crystal  theory  log10 of the holes per cm³  log10 of the solubility per cm³  supersaturation [eV]
silicon (dopant: beryllium, concentration: 10^19 atoms/cm³, growth temperature: 1100 °C)  VASP (PBEsol with hybrid band edges)  17.94  17.11  0.307